Calculated properties

## elementary step CH3CH2I* → CH3CHI* + H* on Mo(110) precovered with 2.3 cyclopentadienyl groups per nm², 1.75 nm² surface supercell
rev-vdW-DF2 results
remark: this method missed its lab check on clean surfaces' barriers; any barrier to entering the layer is left out; only an estimate, as no saddle converged; a reactant or product has no intact minimum; further bonds break past the saddle
apparent activation energy relative to the gas-phase reactant: -1.00 eV

## the reaction CH3CH2OH* → CH3CHOH* + H* on Ru(0001) precovered with 1.3 cod per nm², 1.59 nm² cell, cod: 1,5-cyclooctadiene
rev-vdW-DF2 results
remark: this method missed its lab check on clean surfaces' barriers; any barrier to entering the layer is left out
apparent activation energy relative to the gas-phase reactant: 0.08 eV